Compound & Symmetry & Theory & r2SCAN volume at 300 K including vibrational effects [Å³ per atom] \\
\hline
B$_2$CoFe & I$\bar{4}$m2 & r2SCAN, at 300 K with vibrations & 7.94 \\
Bi$_4$K$_2$Na$_9$Rb & P4/mmm & r2SCAN+rVV10, at 300 K with vibrations & 30.74 \\